Within r²SCAN, a neutral Ti vacancy in TiP2S6 (Fdd2) (36-site supercell, all Δμ = 0 relative to the elemental phases) is found to have a formation energy of 7.41 eV.

A neutral Cu interstitial in WO3 (P4/nmm) (32-atom cell, O-rich) was studied in r2SCAN+rVV10, where its formation energy equals 1.25 eV.